Task: estimate the derived from first-order quasi-harmonic phonons in HSE06 (with r2SCAN's k-mesh correction) result for rhombohedral Al4C3.
Answer: thermoelastic relaxation strength at 300 K by HSE06 6.03 parts per thousand